Simulation summary

At the DFT-PBEsol level, Ta2Ti2Si3Ge in Pmm2 shows a longest Si bond length in the first coordination shell of 3.198 angstrom.
At the DFT (LDA) level, BaSrZrTiO6 in Pmm2 shows a GH of 90.38 GPa, an isotropic Young's modulus in the Voigt–Reuss–Hill (VRH) scheme of 228.8 GPa, a Poisson's ratio (Hill) of 0.266, a vL (polycrystal) of 6.957 km s⁻¹ and a speed of sound (shear waves, polycrystal) of 3.930 km s⁻¹.
According to HSE06@PBE, ordered W0.5Mo0.5Te2 in P-6m2 (+1% equibiaxial strain in (0001)) has a calculated Eg of 1.10 eV.
At the DFT-PBEsol level, Pb3Se2Te in Immm shows a cell volume per atom of 30.1 Å^3/atom.
According to rigid-ion Morse (force field), ordered Sn0.25Ge0.75O2 in P2 (+2% uniaxial strain parallel to [001]) has a cell volume per atom of 10.0 Å^3/atom.
At the DFT-HSE06 level, Sn2CaSrO6 in P4/mmm shows a calculated smallest valence-to-conduction band gap at the same k-point of 3.756 eV.
At the DFT-r2SCAN level, a nanosheet of tungsten(IV) sulfide (biaxial strain ε∥ = +3%) shows a lowest zone-centre optic mode frequency (negative when imaginary) of 282.5 cm-1.
At the DFT-PBEsol level, CsO in Immm (+1% uniaxial strain along [001]) shows a lowest zone-centre optic mode frequency (negative when imaginary) of 69.91 cm-1, a relative permittivity εr (electronic contribution, averaged over directions) of 3.281 and a directionally averaged long-wavelength refractive index of 1.811.